With EAM (force field), we obtain for Co2 Ni1 Pt1 in Cmmm (remark: without LO-TO splitting) a highest optical phonon frequency at Γ of 284 1/cm.
With MS2, we obtain for a nanosheet of Hf1 S1 Te1 (+2% biaxial strain in its plane) a strain energy per atom of 5.505 meV per atom and an average in-plane stress σ_2D (+ tensile, − compressive) of 1.357 N/m.